{"compound": "orthorhombic TiTaNbN3", "space_group": "No. 25", "method": "DFT-PBEsol", "unit cell dimension a [Å]": 2.908, "b [Å]": 8.408, "unit-cell edge length c [Å]": 5.042}
{"compound": "trigonal NiTeSe", "space_group": "No. 156", "system": "Co_{Ni}, on 1 of 9 sublattice sites", "method": "r2SCAN+rVV10", "unit cell dimension a [Å]": 3.706, "unit-cell edge length c [Å]": 5.068, "average of the 6 shortest interatomic distances from the doping site [Å]": 2.447, "change in cell volume per atom [%]": 0.069}